Within LDA, WNbS2Se2 in #187 (remark: doubtful) is found to have a near-Fermi-level density of states (DOS, window half-width ≈ 0.4 eV) of 0.399 states/eV per atom.